Calculated properties

1. AlWMo₂ (space group Fm3̄m): DFT-HSE06 lowest zone-center optical phonon frequency (negative if imaginary) 158.7 cm^-1
2. Au₂Pt (space group C2/m), -2.4% axial strain in the [100] direction: DFT-PBEsol lowest zone-center optical phonon frequency (negative if imaginary) 77.03 cm^-1
3. Ga₂SbSe (space group R3̄m): DFT-r2SCAN lowest zone-center optical phonon frequency (negative if imaginary) 39.29 cm^-1
4. wurtzite beryllium monoxide, biaxially strained by +2% in the (101̄0) plane: DFT (LDA) lowest zone-center optical phonon frequency (negative if imaginary) 322.8 cm^-1, mean high-frequency relative permittivity 3.111, long-wavelength index of refraction (isotropic average) 1.764 [measured: unstrained BeO (hexagonal, P63mc): refractive index 1.72 (at 589 nm); unstrained BeO (wurtzite, P63mc): electronic permittivity 3]